First-principles data

crystal & space group & case & theory & remark & result \\
\hline
SnC (tin carbide) & Pnnm & arsenic substituting for tin, x_As = 12.5% & DFT (PBEsol) & - & lattice constant a 5.848 Å; lattice constant b 6.198 Å; lattice constant c 3.507 Å; mean distance from the doped site to its 3 nearest neighbours 2.124 Å; change in volume per atom -1.958 % \\
SnGe$_{7}$ & Amm2 & arsenic substituting for germanium (site 2 of 5), x_As = 3.57% & r2SCAN meta-GGA & doubtful & density of states within about 0.4 eV of the Fermi level 0.109 states/eV per atom \\